Computed values

At the r2SCAN meta-GGA level, Cl substituting for Ni at the metastable form of the coincidence interface of Si-terminated NiSi2(111) with O-terminated α-quartz SiO2(0001) (one solute atom per 0.88 nm², matched at 7:4 surface cells, rotated by 19.1°, SiO2 strained by 2.4% and 2.4%) (remark: not checked against measurements; an idealized interface, with no sites tried inside the SiO2; the partner has distorted; the clean interface may be only metastable; a lower, rearranged form isn't counted; the fracture surfaces are metastable; the conductor would break within itself first; the bare oxygen-rich face may have a lower form) shows a fracture-surface segregation energy of a substitutional solute relative to bulk NiSi2, solute on the NiSi2 side (negative if bound) of -7.18 eV.